Computed values

Formula & Symmetry & Case & Method & Result \\
\hline
B$_2$PSb & R3m, no. 160 & ε_[11$\bar{2}$0] = +1%, uniaxial & r²SCAN & lattice constant a 3.478 Å; lattice constant c 34.04 Å; density 4.843 g/cm³; mean distance to the nearest neighbour 2.052 Å; shortest distance from Sb to its first shell of neighbours 2.176 Å; longest distance from Sb to its first shell of neighbours 2.292 Å \\
NiCuAl$_2$ & P3m1, no. 156 & - & r²SCAN & lattice constant a 2.732 Å; lattice constant c 8.093 Å; density 5.594 g/cm³; mean distance to the nearest neighbour 2.466 Å \\